Calculated properties

Calculations on Hf-site Si complexed with Hf-site Y in baddeleyite-type hafnium oxide (charge 0, spin 1/2, about C1 symmetry, nucleus: Hf with 7 O at 2.02 to 2.32 Å, 2.12 Å from the atom with the most spin) with HSE (remark: a lower, rearranged state exists) yield a net spin on the atom (in its Voronoi cell) of -0.002 electrons and a net d spin on the atom (in its PAW sphere) of -0.002 electrons.
With HISS, we obtain for In_i point defect near the interface of a-Al2O3 on a-InGaZn4O7 (depth of 0.7 Å in amorphous InGaZn4O7 from interface 2, 5 O neighbor(s) in charge state +3, 5 O neighbor(s) in charge state +1) (remark: one site in one model; the glass itself may hold the carrier; includes a wider rearrangement of the stack; the defect moves or rebonds away from this site; not converged with the cell's size; the same calculation in HSE06 missed its lab check) a transition level above valence band of amorphous InGaZn4O7 (+3/+1) of 3.40 eV.
Calculations on indium substituting for hafnium near the interface of amorphous HfO2 on amorphous InGa3Zn2O8 (depth 1.5 Å in a-HfO2 from interface 1, CN(O) = 5, EF at the a-InGa3Zn2O8 VBM, chemical potentials from tetragonal In and hcp Hf) with r²SCAN (remark: one site in one model; not checked against measurements) yield a formation energy (charge -1) of 7.86 eV.
Calculations on the reaction Si(CH3)3* → Si(CH3)2* + CH3* on Al/Cu-terminated θ-CuAl2(101) with optB88-vdW//rev-vdW-DF2 (remark: not checked against measurements) yield a reaction energy (each species adsorbed separately) of 0.27 eV.
With r²SCAN ΔSCF on r²SCAN+rVV10 geometries, we obtain for an N atom (bonded to N, and to 2 Cu of the surface) of intact adsorbed N2O on bare Cu(100) surface (surface coverage 0.99 nm⁻²) (remark: at best metastable, as a reacted form is lower) a core-level N 1s binding energy (from the Fermi level, calibrated to one measured line) of 397.28 eV.
Calculations on the etch step *Al + *OH + HI(g) → *Al-I + H2O(g) (HI turning OH into H2O) on hydroxylated α-Al2O3(0001) (5.1 nm⁻² terminal OH, 5.1 nm⁻² bridging OH) (supercell cross-section 1.37 nm²) with RPBE//r²SCAN+rVV10 (remark: not checked against measurements; a higher saddle may lie on the way; the saddle covers only a later part of the step; the saddle may be that of another motion) yield an activation barrier (from the start of the path) of 0.03 eV, a transition-state energy (relative to the separated reactants) of -0.07 eV and an overall barrier (largest rise from any state to a later one, desorption included) of 0.09 eV.
With PBEsol ΔSCF on r²SCAN+rVV10 geometries, we obtain for a Cl atom (in Cl3Ti; bonded to Ti) of reacted TiCl4 (split into Cl3Ti (on Ge and Si) and Cl (on Si)) on bare Si0.5Ge0.5(100) in the p(2×2) buckled-dimer reconstruction (surface coverage 0.82 nm⁻²) (remark: its lab check passed, but had no case like this; one random arrangement of the alloy; other products may be lower; less sure, as electrons probably drifted into a level that the hole pulls down) a core-level Cl 2p3/2 binding energy (from the vacuum level of the adsorbate-free surface, calibrated to one measured line) of 203.45 eV.
With HSE06//r²SCAN+rVV10, we obtain for a single Na adatom on Ge(100)-(2×1), with one H on each dimer atom (remark: the same calculation in r2SCAN+rVV10 missed its lab check on barriers; it lies within the top layers, so is no ordinary adatom; may depend on the cell and k-mesh) a hopping diffusion barrier in the easiest direction of 0.023 eV and a hopping diffusion barrier in the second easiest direction of 0.276 eV.
With ωB97X-D3(BJ), we obtain for the gas-phase abstraction Co(tmeda)Cl2 + O → Co(CH3N(CH2)CH2CH2N(CH3)CH3)Cl2 + OH (tmeda: tetramethylethylenediamine) (remark: spin-contaminated) an activation entropy at 298 K and 1 bar (from separated reactants, doublet path) of -166.8 J/(mol K) and a zero-point contribution to the activation enthalpy (from separated reactants, doublet path) of -6.4 kJ/mol.
Calculations on an O atom (bonded to 2 In and 2 Ga; 2.71 Å from the defect) at interstitial H (charge +1; as a hydroxyl; nearest metals In at 2.4 Å, In at 2.6 Å, Ga at 3.0 Å, In at 3.1 Å and In at 3.3 Å) in amorphous In-Ga-Zn-O (In:Ga:Zn = 3:2:1) with LAK on r²SCAN geometries (remark: such values missed their lab check; a learned potential made the glass) yield a quadrupole coupling C_Q of ¹⁷O of 3.56 MHz.
With HSE, we obtain for Rh on Mg's site in MgO (space group Fm-3m) (charge 0, spin 1/2, about D4h symmetry, nucleus: Mg with 6 O at 2.09 to 2.13 Å, 2.98 Å from the atom with the most spin, mean of 8 alike) (remark: the isotropic part lacks core polarization) an isotropic ²⁵Mg hyperfine coupling a of 0.46 MHz and an axial ²⁵Mg hyperfine coupling b (A∥ = a + 2b) of -0.14 MHz.
With r²SCAN+rVV10, we obtain for In_3 on TiN(111):NH, with NH in all sites of the next N layer (most stable of the structures adsorbed flat) (remark: an idealized termination) a shortest In-In distance within the cluster of 3.23 Å, a shortest distance to a surface N atom of 2.33 Å, a net Bader charge on the cluster of 1.92 e, a net Hirshfeld spin moment on the cluster of 0.0 μB and an adhesion energy against the free cluster frozen in this shape (positive if bound) of 2.78 eV.
Calculations on an O atom (neighbours Zn at 1.95 Å (which has 4 O), In at 2.10 Å (6 O), In at 2.12 Å (6 O), Zn at 2.34 Å (5 O)) in amorphous In-Zn-O with In:Zn = 1:1 (pristine structure from quench run 5, 1 eV line broadening, absolute energy scale set by the measured peak of ZnO) with r²SCAN with half a core hole (remark: not checked against measurements; a learned potential made the glass) yield a peak cross-section of the O K-edge absorption (1st of 3 peaks) of 1.19 Mb, a peak cross-section of the O K-edge absorption (2nd of 3 peaks) of 0.93 Mb and a peak cross-section of the O K-edge absorption (3rd of 3 peaks) of 0.95 Mb.
Calculations on gaseous Co(allyl)(CO) (name: (allyl)(carbonyl)cobalt) with G0W0@ωB97X-D3(BJ)//ωB97X-D3(BJ) (remark: not checked against measurements) yield a binding energy of occupied level 1 (counted from the highest, with levels of like energy grouped) of 7.0 eV, a binding energy of occupied level 2 (counted from the highest, with levels of like energy grouped) of 8.0 eV, a binding energy of occupied level 3 (counted from the highest, with levels of like energy grouped) of 8.2 eV, a binding energy of occupied level 4 (counted from the highest, with levels of like energy grouped) of 8.2 eV, a binding energy of occupied level 5 (counted from the highest, with levels of like energy grouped) of 9.4 eV and a binding energy of occupied level 6 (counted from the highest, with levels of like energy grouped) of 9.6 eV.
With HSE06-D3(BJ)//r²SCAN+rVV10 with a ωB97M-V cluster correction, we obtain for the etch step (*Si)(*SiH)2SiH + F2(g) → (*Si)(*SiH)2SiF + HF(g) (F2 replacing H) on Si(110), with one H on each top Si atom (1.25 nm² cell) (remark: r2SCAN+rVV10 missed its lab check on barriers; a lower path may exist; for an etchant aimed at that atom, though a free one may go elsewhere; no saddle was found; the molecule's second half may instead land elsewhere or escape) an overall barrier (largest rise from any state to a later one, desorption included) of 0.10 eV.
Calculations on the ligand transfer F* + SiBr(CH3)3 → Br* + SiF(CH3)3, which hands Br to a top La atom (originally bonded to 9 F) on (0001) surface of LaF3 (1.33 nm^2 surface supercell) with r²SCAN+rVV10 (remark: not checked against measurements) yield an energy of the most strongly bound state found (relative to the separated reactants) of -1.46 eV and a reaction energy (from the most strongly bound state found to the separated products) of 0.80 eV.
With r²SCAN on HSE06 geometries, we obtain for a N interstitial in bixbyite indium oxide (space group Ia-3, #206) (charge +2, spin 1/2, about C1 symmetry, nucleus: In with 5 O at 2.11 to 2.16 Å, 3.28 Å from the atom with the most spin) a quadrupole coupling eQVzz/h of ¹¹⁵In of 227 MHz and a net spin on the atom (in its Voronoi cell) of 0.006 electrons.
With ωB97M-V//r²SCAN+rVV10, we obtain for the reaction Mg* + 2 F* + Htfac(g) → Mg vacancy + MgF(tfac)(g) + HF(g) (tfac = trifluoroacetylacetonate) at a top Mg atom (originally bonded to 5 F) on MgF2(110) (1.58 nm² cell) (remark: r2SCAN+rVV10 missed its lab check on which materials etch) an overall reaction energy per atom removed of 5.06 eV.
Calculations on the reaction Zn(NMe3)2* + 2 F* → Zn vacancy + ZnF2(NMe3)2(g) at a top Zn atom (originally bonded to 5 F) on (110) surface of ZnF2 (1.65 nm^2 surface supercell) with ωB97M-V//r²SCAN+rVV10 (remark: not checked against measurements; a state may be metastable) yield a desorption energy of the etch product of 3.15 eV.
Calculations on an H interstitial near the interface of pseudomorphic Al0.5Ga0.5N with GaN(0001) (within GaN at 2.7 Å from interface 1, formed by its Ga face (0001) and Al0.5Ga0.5N, bonding changes from 1 N at charge +1 to 3 Ga at charge -1) with TASK (remark: one site in one model; its depth differs with its charge; the same calculation in HSE06 missed its lab check) yield a transition level above valence band of GaN (+1/-1) of 2.43 eV.
With rev-vdW-DF2, we obtain for the reaction Ru(Me-amd)2(CO)2* → Ru(Me-amd)2(CO)* + CO* on Ru(0001) (Me-amd: N,N'-dimethylacetamidinate) (remark: this method puts whole depositions too far uphill) a reaction energy (each species adsorbed separately) of -0.34 eV.
Calculations on an O self-interstitial in monoclinic zirconia (space group P21/c, #14) (M_tot = 1 μ_B at q = +1, M_tot = 0 μ_B at q = 0) with HISS (remark: one charge is never the lowest (negative U); such values missed their lab check) yield a relaxation energy (charge +1, from the geometry of charge 0) of 1.60 eV and a relaxation energy (charge 0, from the geometry of charge +1) of 1.90 eV.
Calculations on tetragonal (P4mm) PbZr0.5Ti0.5O3(001) sandwiched between short-circuited Ni(001) electrodes (16 cation planes thick, ending in (Zr,Ti)O2 below and PbO above, ordered alloy, fcc Ni strained to fit the film, single domain, polarized toward the top interface) with RPBE on r²SCAN+rVV10 geometries (remark: the same calculation in HSE06 missed its lab check) yield an electron barrier (interface that the polarization points away from) of 1.32 eV, an electron barrier (interface that the polarization points toward) of 0.90 eV, a hole barrier (interface that the polarization points away from) of 1.17 eV and a hole barrier (interface that the polarization points toward) of 1.60 eV.
Calculations on the aqueous cleavage of the Ge-Si bond of Ge(OH)2-Si on an edge of a ten-atom cage cut from silicon and capped with H, as on a (100) face, with Si elsewhere (a cluster model of SiGe) by water (3 additional explicit water molecules, pure water, direct pathway without an adduct) with ωB97M-V/C-PCM//B3LYP-D4 (remark: this method missed its lab check; no saddle was found, so a constrained structure stands in for it) yield a Gibbs energy of the first transition state relative to the separated reactants (Ge-O forms, Ge-Si breaks and H transfer, 25 °C) of 137.5 kJ/mol.
With r²SCAN, we obtain for a Zn atom (bonded to 4 O; 3.11 Å from the defect) at interstitial H (charge -1; as H on metal; nearest metals In at 1.9 Å, In at 2.0 Å, In at 2.9 Å, Zn at 3.1 Å and Zn at 3.4 Å) in amorphous In-Zn oxide (In:Zn = 5:1) (remark: such values missed their lab check; a learned potential made the glass; usually not the lowest form at this charge; the sign means little, as η is near 1) a quadrupole coupling C_Q of ⁶⁷Zn of -21.6 MHz and a field-gradient asymmetry η of 0.94.
With ωB97M-V//ωB97X-D3(BJ), we obtain for the gas-phase reaction Ir(C2H4)(acac) + CH3CH2I → Ir(C2H4)(C2H5)(acac)I (acac: acetylacetonate) a Eckart tunneling factor at the highest transition state (100 °C) of 1, a Eckart tunneling factor at the highest transition state (200 °C) of 1, a Eckart tunneling factor at the highest transition state (300 °C) of 1 and a Eckart tunneling factor at the highest transition state (400 °C) of 1.
Calculations on the first intermediate in the aqueous cleavage of the Si-Si bond of SiH2F-SiH3 (a cluster model of silicon) by HF2⁻ with NH4⁺ (3 further explicit waters, etchant at 1 mol/L, its parts already together, associative path; at this point: adduct) with ωB97M-V/SMD//B3LYP-D4 yield a Si-Si Wiberg bond order (bond to the leaving group) of 0.96, an intrinsic atomic orbital charge on the central Si of 0.93 e and an intrinsic atomic orbital charge on the leaving Si of 0.33 e.
With HSE, we obtain for B-site Cd in Al7BN8 (space group Cm, #8) (ordered phase of the alloy) a distance from the Cd atom to its nearest neighbour, N (charge +1) of 2.14 Å, a displacement of the Cd atom from the lattice site (charge +1) of 0.19 Å, a distance from the Cd atom to its nearest neighbour, N (charge 0) of 2.17 Å, a displacement of the Cd atom from the lattice site (charge 0) of 0.16 Å, a distance from the Cd atom to its nearest neighbour, N (charge -1) of 2.18 Å and a displacement of the Cd atom from the lattice site (charge -1) of 0.08 Å.
With r²SCAN molecular dynamics, we obtain for the recoil ejection of AlBr2 from the surface of initially bare Al(111), then modified (added Br: 10.9 per nm²) (kick along the outward normal to the group AlBr2 as a whole, which has 2 Al-Br bonds to the surface and whose Al lies 2.06 Å below the highest atom, 0.83 nm² cell at 0 K, one trajectory after a recoil of 1.834 eV, the departing fragment being the kicked atoms with any ligands that hung on them, less any that have broken away) (remark: may be off, as the trajectory didn't conserve energy well) a force pulling the departing fragment back (at 1441.51 fs) of -0.34 eV/Å and a force pulling the departing fragment back (at 1558.38 fs) of 0.30 eV/Å.
Calculations on a C atom (bonded to N and 3 C; C-N 1.49 Å, C-C 1.53 to 1.54 Å) of intact adsorbed W(NtBu)2(NMe2)2 on bare C54-TiSi2(001) (coverage 0.64 per nm²) with r²SCAN ΔSCF on r²SCAN+rVV10 geometries (remark: its lab check passed, but had no case like this; the thin slab distorts; the surface is metastable, as it has a lower form; partly dissociated, with a bond stretched by over 18%; a bond of the surface opens) yield a core-level C 1s binding energy (from the Fermi level, calibrated to one measured line) of 285.60 eV.
With PBEsol ΔSCF on r²SCAN+rVV10 geometries, we obtain for a C atom (bonded to 3 H and Si; one of 2 alike) of intact adsorbed SiMe2Cl2 on bare Ir(111) surface (surface coverage 0.98 nm⁻²) (remark: not checked against measurements; at best metastable, as a reacted form is lower) a core-level C 1s binding-energy shift (relative to C bonded to 3 H and Si in gaseous SiMe2Cl2, after adding the adsorbate-free surface's work function) of -1.05 eV.
With HSE06 on r²SCAN+rVV10 geometries, we obtain for wurtzite AlN with In on 4.17% of the cation sites and Y on 4.17% of the cation sites (stress-free, one quasi-random Al44In2Y2N48 cell) (remark: this method missed its lab check) a computed band gap (counting any defect levels) of 4.92 eV.